Simulation summary

At the r²SCAN level, Ru2HfSi in Fm-3m (at 600 K) shows a third-order anharmonic force in classically sampled thermal configurations as a percent of the harmonic force of 14, a four-phonon scattering as a percentage of all scattering of heat-carrying phonons of 9 and a percentage of κ_lat carried by phonon coherences of 2.

At the r2SCAN + spin-orbit coupling level, valence-band holes in monoclinic Ca3P2 in C2/m, #12 shows a thermopower at 900 K for a doping level of 1e+18 cm⁻³ of 760 uV/K, a thermopower at 900 K for a doping level of 1e+19 cm⁻³ of 562 uV/K, a thermopower at 900 K for a doping level of 1e+20 cm⁻³ of 364 uV/K and a thermopower at 900 K for a doping level of 1e+21 cm⁻³ of 178 uV/K.

At the HSE06 + spin-orbit coupling level, electrons in AgGaO2 in Pna21 shows a thermopower at 300 K for a doping level of 1e+18 cm⁻³ of -331 uV/K, a thermopower at 300 K for a doping level of 1e+19 cm⁻³ of -151 uV/K and a thermopower at 300 K for a doping level of 1e+20 cm⁻³ of -41 uV/K.

Measurements on V2O5 (Pmmn) find a thermal conductivity of 4.4 W/(m K) (298 K). At the r2SCAN+rVV10 level, alpha-V2O5 in Pmmn, #59 (at T = 300 K) shows an a-axis lattice thermal conductivity of 11 W m⁻¹ K⁻¹, a lattice contribution to the b-axis thermal conductivity of 6.4 W m⁻¹ K⁻¹ and a lattice thermal conductivity along the c axis of 3.7 W m⁻¹ K⁻¹.